Calculated properties

W₄Si₃C (space group No. 42) was studied in RPA@r2SCAN, where its energy of mixing ΔE_mix (reference states: WC and WSi, both in space group P6̄m2) equals 280.4 meV per atom.